{"formula": "rhombohedral NaBiO2", "sg": "No. 166", "xc": "DFT-r2SCAN", "cell parameter a [Å]": 3.512, "cell length c [Å]": 16.88, "mass density [g cm⁻³]": 7.291, "mean nearest-neighbour distance [Å]": 2.442}